the first transition state in the aqueous cleavage of the Si-N bond of Si(OH)3-NHSiH3 (a cluster model of silicon nitride) by F⁻ (no further explicit waters, etchant at 1 mol/L, associative path; at this point: Si-F forms) was studied in B3LYP-D4/C-PCM, where its Si-N distance (bond to the leaving group) equals 1.713 Å, its magnitude of the imaginary frequency equals 161 cm-1, its Si-F distance (forming bond) equals 2.388 Å and its angle between the forming bond and the bond to the leaving group equals 82 degrees. the fourth transition state in the aqueous cleavage of the Si-N bond of Si(NH2)2F-NHSiH3 (a cluster model of silicon nitride) by water (helped by H2PO4⁻) (3 further explicit waters, etchant at 1 mol/L, associative path; at this point: H transfer) was studied in B3LYP-D4/C-PCM, where its Si-N distance (bond to the leaving group) equals 1.746 Å and its magnitude of the imaginary frequency equals 961 cm-1. Within B3LYP-D4/C-PCM, the first intermediate of Si-N bond cleavage by H3PO4 in the silicon nitride cluster model Si(NH2)3-N(SiH3)2 in water (3 further explicit waters, etchant at 1 mol/L, associative path; at this point: adduct) is found to have a Si-N distance (bond to the leaving group) of 1.764 Å, a Si-O distance (new bond) of 1.801 Å and an angle between the new bond and the bond to the leaving group of 96 degrees. the reactant complex of the gas-phase reaction Si(CH3)2(N(CH3)2)2 + Si(NH2)(OSiH3)3 → Si(CH3)2(N(CH3)2)(NHSi(OSiH3)3) + HN(CH3)2 (singlet; second reactant: a molecular model of an amino group on oxide; surface modeled: silicon oxynitride) was studied in ωB97X-D3(BJ), where its Si-N distance (bond that the reaction breaks) equals 1.75 Å, its Si-N Mayer bond order (bond that the reaction breaks) equals 0.95, its H-N distance (bond that the reaction breaks) equals 1.02 Å, its H-N Mayer bond order (bond that the reaction breaks) equals 0.91, its Si-N distance (bond that the reaction forms) equals 4.02 Å and its Si-N Mayer bond order (bond that the reaction forms) equals 0.00. the reactant complex of the gas-phase reaction Si(CH3)3(NHSi(CH3)3) + Si(OH)(OSiH3)3 → Si(OH)(CH3)3 + Si(CH3)3(NHSi(OSiH3)3) (singlet; second reactant: a molecular model of a lone silanol; surface modeled: silica) was studied in ωB97X-D3(BJ), where its Si-N distance (bond that the reaction forms) equals 3.77 Å and its Si-N Mayer bond order (bond that the reaction forms) equals 0.00. the first transition state in the aqueous cleavage of the Si-N bond of Si(NH2)2F-NHSiH3 (a cluster model of silicon nitride) by water (6 further explicit waters, in pure water, associative path; at this point: Si-O forms) was studied in B3LYP-D4/C-PCM, where its Si-N distance (bond to the leaving group) equals 1.718 Å, its magnitude of the imaginary frequency equals 63 cm-1, its Si-O distance (forming bond) equals 2.539 Å and its angle between the forming bond and the bond to the leaving group equals 82 degrees. the product complex of the gas-phase ligand exchange SiH(N(CH3)2)3 + AlH3 → SiH2(N(CH3)2)2 + AlH2(N(CH3)2) (singlet) was studied in ωB97X-D3(BJ), where its Si-N distance (bond that the reaction breaks) equals 2.18 Å, its Si-N Mayer bond order (bond that the reaction breaks) equals 0.41, its Al-H distance (bond that the reaction breaks) equals 3.58 Å, its Al-H Mayer bond order (bond that the reaction breaks) equals 0.00, its Si-H distance (bond that the reaction forms) equals 1.49 Å and its Si-H Mayer bond order (bond that the reaction forms) equals 0.99. the third intermediate in the aqueous cleavage of the Si-N bond of Si(NH2)2(OH)-N(SiH3)2 (a cluster model of silicon nitride) by water (helped by H3PO4) (3 further explicit waters, etchant at 1 mol/L, associative path; at this point: adduct) was studied in B3LYP-D4/C-PCM, where its Si-N distance (bond to the leaving group) equals 1.798 Å. Within B3LYP-D4/C-PCM, the second transition state in the aqueous cleavage of the Si-N bond of Si(OSiH3)2(NH2)-NHSiH3 (a cluster model of silicon oxynitride) by HF2⁻ (3 further explicit waters, etchant at 1 mol/L, associative path; at this point: Si-F forms) is found to have a Si-N distance (bond to the leaving group) of 1.745 Å, a magnitude of the imaginary frequency of 101 cm-1, a Si-F distance (forming bond) of 2.494 Å and an angle between the forming bond and the bond to the leaving group of 171 degrees. the seventh transition state in the aqueous cleavage of the Si-N bond of Si(NH2)3-NHSi(NH2)3 (a cluster model of silicon nitride) by HF with H3O⁺ (3 further explicit waters, etchant at 1 mol/L, its parts already together, associative path; at this point: H transfer) was studied in B3LYP-D4/C-PCM, where its Si-N distance (bond to the leaving group) equals 1.954 Å and its magnitude of the imaginary frequency equals 987 cm-1. the reactant complex of the gas-phase reaction HN(CH3)2 + Si(NH2)(OSiH3)3 → NH3 + Si(OSiH3)3(N(CH3)2) (singlet; second reactant: a molecular model of an amino group on oxide; surface modeled: silicon oxynitride) was studied in ωB97X-D3(BJ), where its Si-N distance (bond that the reaction forms) equals 3.28 Å and its Si-N Mayer bond order (bond that the reaction forms) equals 0.00. the first intermediate of Si-N bond cleavage by HF in the silicon nitride cluster model Si(NH2)F2-NH2 in water (3 further explicit waters, etchant at 1 mol/L, associative path; at this point: adduct) was studied in B3LYP-D4/C-PCM, where its Si-N distance (bond to the leaving group) equals 1.687 Å, its Si-O distance (new bond) equals 1.829 Å and its angle between the new bond and the bond to the leaving group equals 91 degrees.